## Bi2Se2Te, free-standing 2D crystal, isotropic in-plane strain of -0.75%
PET-OMat-S (machine-learned potential) results
total energy per atom referenced to zero strain: 0.684 meV per atom
average in-plane stress (tensile positive): -0.493 N/m

## SiGe (Cc), ε_biax = -3% in the (010) plane
Tersoff (force field) results
total energy per atom referenced to zero strain: 24.10 meV per atom
average in-plane stress (tensile positive): -6.284 GPa

## monoclinic aluminum niobate, +4.5% biaxial strain parallel to (100), zero out-of-plane strain
PET-OMAD-S (machine-learned potential) results
total energy per atom referenced to zero strain: 55.24 meV per atom
average in-plane stress (tensile positive): 14.76 GPa

## ZnCdS2 (P3m1), [0001] axis strained uniaxially by -2.4%
LDA results
total energy per atom referenced to zero strain: 3.664 meV per atom
σ_uniaxial (tensile > 0): -2.240 GPa

## SnGeSi4O12 (C2), +2% biaxial strain parallel to (001), zero out-of-plane strain
rigid-ion Morse (force field) results
total energy per atom referenced to zero strain: 2.695 meV per atom
average in-plane stress (tensile positive): 1.446 GPa

## Ni8PdFe2Mn (P4mm), [001] axis strained uniaxially by +0.75%
PET-OMat-S (machine-learned potential) results
total energy per atom referenced to zero strain: 0.270 meV per atom
σ_uniaxial (tensile > 0): 1.031 GPa

## GeSnO4 (P21/c), +1.6% biaxial strain parallel to (001), zero out-of-plane strain
PBE results
total energy per atom referenced to zero strain: 6.638 meV per atom
average in-plane stress (tensile positive): 5.703 GPa

## PbHfBa2O6 (P4/mmm), +3% biaxial strain parallel to (001), zero out-of-plane strain
PBE results
total energy per atom referenced to zero strain: 25.18 meV per atom
average in-plane stress (tensile positive): 7.905 GPa

## Ir3TiO8 (Cmmm), uniaxial [001] strain of +2%, laterally clamped
SevenNet-0 (machine-learned potential) results
total energy per atom referenced to zero strain: 5.534 meV per atom
σ_uniaxial (tensile > 0): 7.946 GPa

## TiZrHf2O8 (P-42m), ε_biax = +2.4% in the (001) plane
PW91 results
total energy per atom referenced to zero strain: 15.25 meV per atom
average in-plane stress (tensile positive): 8.927 GPa

## CoFe5B6 (Amm2), ε_biax = +1.2% in the (100) plane
PET-OMat-S (machine-learned potential) results
total energy per atom referenced to zero strain: 2.624 meV per atom
average in-plane stress (tensile positive): 4.429 GPa

## WSSe, free-standing 2D crystal, isotropic in-plane strain of -2.4%
WC results
total energy per atom referenced to zero strain: 19.34 meV per atom
average in-plane stress (tensile positive): -4.458 N/m

## MoWO6, free-standing 2D crystal, isotropic in-plane strain of +0.75%
PET-MAD-S 1.6 (machine-learned potential) results
total energy per atom referenced to zero strain: 1.704 meV per atom
average in-plane stress (tensile positive): 2.083 N/m

## Nb2ZrHfO8 (Amm2), +2% biaxial strain parallel to (001), zero out-of-plane strain
PBEsol results
total energy per atom referenced to zero strain: 15.86 meV per atom
average in-plane stress (tensile positive): 11.92 GPa

## GeSb2S4, free-standing 2D crystal, isotropic in-plane strain of +0.5%
PBEsol results
total energy per atom referenced to zero strain: 0.317 meV per atom

## GeSi2 (P-3m1), ε_biax = -2.4% in the (0001) plane
PBEsol results
total energy per atom referenced to zero strain: 16.01 meV per atom
average in-plane stress (tensile positive): -5.252 GPa

## Al2GaSb3 (P3m1), [0001] axis strained uniaxially by -2.4%
PET-OMAD-S (machine-learned potential) results
total energy per atom referenced to zero strain: 4.629 meV per atom
σ_uniaxial (tensile > 0): -2.105 GPa

## NiMnF4 (Cmmm), +2% biaxial strain parallel to (001), zero out-of-plane strain
PET-OMat-S (machine-learned potential) results
total energy per atom referenced to zero strain: 5.903 meV per atom
average in-plane stress (tensile positive): 3.536 GPa

## SnGeSi2O8 (Pm), ε_biax = -0.75% in the (001) plane
rigid-ion Morse (force field) results
total energy per atom referenced to zero strain: 1.488 meV per atom
average in-plane stress (tensile positive): -3.395 GPa

## cubic diamond (carbon), +1% biaxial strain parallel to (111), zero out-of-plane strain
PET-OMat-S (machine-learned potential) results
total energy per atom referenced to zero strain: 4.173 meV per atom
average in-plane stress (tensile positive): 11.50 GPa

## WMo3 (Cmmm), -4.5% uniaxial strain along [010], other dimensions held
r2SCAN results
remark: doubtful
total energy per atom referenced to zero strain: 47.40 meV per atom

## SnGe2Se3 (Cm), +3% shear strain between [001] and [010]
PBEsol results
total energy per atom referenced to zero strain: 0.458 meV per atom
stress in shear: 0.246 GPa

## PbSnSSe, free-standing 2D crystal, isotropic in-plane strain of -1.5%
PET-MAD-S 1.6 (machine-learned potential) results
total energy per atom referenced to zero strain: 3.282 meV per atom
average in-plane stress (tensile positive): -0.780 N/m

## potassium fluoride (KF) (Fm-3m), uniaxial [111] strain of +1.5%, laterally clamped
CHGNet 0.3.0 (machine-learned potential) results
total energy per atom referenced to zero strain: 0.466 meV per atom
σ_uniaxial (tensile > 0): 0.499 GPa

## Al6N3PAs2 (Cm), uniaxial [001] strain of -4.5%, laterally clamped
revPBE+D3(BJ) results
total energy per atom referenced to zero strain: 16.82 meV per atom
σ_uniaxial (tensile > 0): -8.203 GPa

## molybdenum diselenide (MoSe2), free-standing 2D crystal, isotropic in-plane strain of +1.5%
PET-OMAD-S (machine-learned potential) results
total energy per atom referenced to zero strain: 5.849 meV per atom
average in-plane stress (tensile positive): 1.987 N/m

## MgHgI4 (P-4m2), -1.5% biaxial strain in the (001) plane
optB88-vdW results
total energy per atom referenced to zero strain: 1.257 meV per atom
average in-plane stress (tensile positive): -0.329 GPa

## BiSbSe3 (Pnma), uniaxial [010] strain of -3%, laterally clamped
PET-OMat-S+D3(BJ) (machine-learned potential) results
total energy per atom referenced to zero strain: 5.526 meV per atom
σ_uniaxial (tensile > 0): -2.264 GPa

## TaScB2 (Pmn21), [010] axis strained uniaxially by -0.75%
PET-MAD-S 1.6 (machine-learned potential) results
total energy per atom referenced to zero strain: 0.699 meV per atom
σ_uniaxial (tensile > 0): -2.530 GPa

## Sn2Cu3Ni3 (Amm2), ε_biax = -3% in the (001) plane
PET-OMat-S (machine-learned potential) results
total energy per atom referenced to zero strain: 14.42 meV per atom
average in-plane stress (tensile positive): -5.697 GPa

## ZrHf2Se6 (P-3m1), +1.6% biaxial strain parallel to (0001), zero out-of-plane strain
PBE+D3(BJ) results
total energy per atom referenced to zero strain: 5.139 meV per atom
average in-plane stress (tensile positive): 2.121 GPa

## Cu2SSe (P3m1), ε_biax = -1% in the (100) plane
SevenNet-l3i5 (machine-learned potential) results
total energy per atom referenced to zero strain: 0.787 meV per atom
average in-plane stress (tensile positive): -0.761 GPa